DFT results

r2SCAN gives HfZr3O8 in C2/m, monoclinic (at a pressure of 8 GPa) a CBM effective mass of 0.86 m₀.

PBE+D3(BJ) gives SiZr2GeO8 in Pmm2 (at 1 GPa) a CBM effective mass of 0.35 m₀.

LDA+SOC gives Zn2GeTe3 in P3m1, trigonal (remark: doubtful) a CBM effective mass of 0.49 m₀.

PBEsol gives B2Al2N3P in Pm, monoclinic a CBM effective mass of 0.45 m₀.

MS2 predicts that In2AlP2As in P3m1, trigonal (constrained to the Ga2AlP2As lattice) has a CBM effective mass of 0.34 m₀.

PBE+D3(BJ) predicts that magnesium sulphide in P6_3mc, hexagonal ((0001)-plane biaxial strain: +2%) has a CBM effective mass of 0.26 m₀.

GLLB-SC gives Li2GeTeO6 in R3, rhombohedral ((11-20)-plane biaxial strain: -1.5%) a CBM effective mass of 0.56 m₀.

optB88-vdW predicts that tetragonal zirconium oxide has a CBM effective mass of 0.82 m₀.

LDA gives ZrGeSiO6 in P2, monoclinic a CBM effective mass of 0.76 m₀.

PBE predicts that Sn4SSeTe2 in Pm, monoclinic has a CBM effective mass of 0.16 m₀.

PW91 predicts that Ga2Al3N5 in I-4m2, tetragonal (at a pressure of 6 GPa) has a CBM effective mass of 0.27 m₀.

rSCAN predicts that SrCaZr2O6 in Fm-3m, cubic has a CBM effective mass of 0.52 m₀.

PBE gives Cs2PbSnCl6 in P4/m, tetragonal a CBM effective mass of 0.27 m₀.

PBE predicts that Hf2GeSiO8 in Cmm2, orthorhombic has a CBM effective mass of 0.53 m₀.

PBEsol gives Sc2InN3 in P-3m1, trigonal (shear strain of +2.4% between the [0001] and [1-100] directions) a CBM effective mass of 0.34 m₀.

optB88-vdW gives Cd5SeTe4 in R3m, rhombohedral ((0001)-plane biaxial strain: -1.2%) a CBM effective mass of 0.05 m₀.